Crystal, Space group, Functional, Remark, ΔH_mix relative to YScGa2N4 (R-3m) and YAlGa2N4 (R-3m) [meV/atom]
Y2ScAlGa4N8, C2/m, r²SCAN, doubtful: it includes the strain energy of another functional's geometry, -2.170